Simulation summary

BN (space group #216), Si$_\text{B}$ defect, charge 0, spin 1/2, about C3v symmetry, nucleus: B with 4 N at 1.54 to 1.57 Å, 2.61 Å from the atom with the most spin, mean of 6 alike
functional: PBEsol on HSE06 geometries
remark: this charge is never the stable one; the cell is far too small for this state
isotropic ¹¹B hyperfine coupling constant: -0.21 MHz
b(¹¹B) (A∥ = a + 2b): 0.56 MHz
e²qQ/h for ¹¹B: 0.49 MHz
spin-up minus spin-down electron count in the atom's Voronoi cell: 0.010 electrons